Simulation summary

At the a collision-limit estimate on CCSD(T)//PBE0-D3(BJ) level, the gas-phase reaction IrCp(cod) → IrCp + cod (cod: 1,5-cyclooctadiene) (remark: not checked against measurements) shows a log10 of an upper bound on the high-pressure rate constant in s⁻¹ at 200 °C of -35.3, a log10 of an upper bound on the high-pressure rate constant in s⁻¹ at 300 °C of -25.5 and a log10 of an upper bound on the high-pressure rate constant in s⁻¹ at 400 °C of -18.7.